First-principles data

At the r2SCAN level, Be1 Cd1 S1 Se1 in Pmn21, No. 31 (+0.8% biaxial strain in the (001) plane) shows an energy difference ΔE with respect to the unstrained lattice of 1.132 meV/atom and a mean in-plane stress σ_∥ (positive = tensile) of 1.072 GPa.